Calculated properties

## InGaZnO4 (amorphous, low density, 4.75 g/cm³), O atom (of a hydroxyl; neighbours Zn at 1.90 Å (which has 4 O), In at 2.12 Å (5 O); H at 0.992 Å; 0.99 Å from the defect) at interstitial H (charge -1; as a hydroxyl; nearest metals Zn at 2.5 Å, In at 2.7 Å, In at 2.7 Å, Ga at 2.9 Å and Ga at 3.6 Å)
r2SCAN ΔSCF results
remark: a learned potential made the glass; it may ionize in a larger cell; metals trap two of the electrons, and in HSE06 such forms are almost never as stable as charge +1; without the cell's charged background, about 0.2 eV higher per unit of positive charge
O 1s core-level shift (CLS) from the mean O binding energy in the pristine film: 0.64 eV

## α-quartz SiO2, O self-interstitial, charge -2, atom: O with 2 Si at 1.67 to 1.75 Å, part of the defect
HSE06 ΔSCF on r2SCAN geometries results
remark: such values missed their lab check
O 1s core-level shift relative to the perfect crystal: -4.56 eV